Compound  Space group  Case  Functional  Density of states within about 0.2 eV of the Fermi level [states/eV per atom]  Energy relative to the unstrained cell [meV/atom]  Mean in-plane stress, positive in tension [GPa]
LaCuAl2Ga  I4mm  +3% biaxial strain in the (001) plane, other dimensions held  PBEsol+D3(BJ)  0.296  20.76  5.662